crystal; space group; functional; remark; ΔEf [eV per atom]
La4GeAsTe2; P2/m; PET-MAD-S 1.6 (machine-learned potential); -; -1.72
Zn3ScInSe6; R3; r2SCAN; -; -0.97
VAg3; I4/mmm; LDA; "not the ground state; doubtful: it includes the strain energy of another functional's geometry"; 0.43
Nb2Mn; I4/mmm; PET-OMat-S (machine-learned potential); -; -0.05
Sc4P3Bi; Pm-3m; r2SCAN; -; -1.34
Pb4Rh2Au2CN; I4/mmm; PBEsol; -; 0.42
ZnSnCl6; R-3; HSE06; doubtful: it includes the strain energy of another functional's geometry; -0.97
Cu4Pd3Sn3; P3m1; r2SCAN; -; 0.01